DFT results

Compound & Space group & Method & Result \\
\hline
rhombohedral Ca$_{2}$PbZrO$_{6}$ & R3, no. 146 & r2SCAN meta-GGA & 2p orbital population per O atom (occupied states) 5.1; barycentre of the filled part of the O 2p band referenced to the valence band edge E$_{v}$ -1.35 eV \\
CsHSO4 & P21/c & HSE06 hybrid DFT & computed VBM–CBM gap 7.34 eV \\
monoclinic K$_{2}$Sn$_{3}$Cl$_{8}$ & C2/m, no. 12 & r2SCAN+rVV10 & electron effective mass m* 0.96 m_e \\
6H-Ba$_{3}$LuRu$_{2}$O$_{9}$ & - & r2SCAN meta-GGA & dE_g/dP 15.3 meV/GPa; computed V(dE_g/dV) -2.06 eV; normalized volume derivative of the magnetic moment, (V/M)(dM/dV) 0.16; bulk modulus (K) 134 GPa \\
monoclinic NaTl$_{3}$Cu$_{4}$Te$_{2}$O$_{12}$ & C2/m, no. 12 & r2SCAN+U & largest local spin moment inside an integration sphere 0.68 μ_B; min E(other magnetic orders) − min E(altermagnetic orders) -1.9 meV per magnetic atom \\
orthorhombic Ba$_{2}$PbTe$_{3}$ & Immm, no. 71 & r2SCAN+SOC & SOC-corrected r2SCAN band gap 1.48 eV \\
tetragonal FrRb$_{3}$S$_{2}$ & P-4m2, no. 115 & r2SCAN+rVV10 & m$_{e}$* in the ab plane 0.34 m_e; electron effective mass along c 0.35 m_e \\
trigonal BaLa$_{2}$Co$_{3}$O$_{9}$ & P-3, no. 147 & r2SCAN+U & μ_0M_s 0.33 T; spin polarization at the Fermi level 77 % \\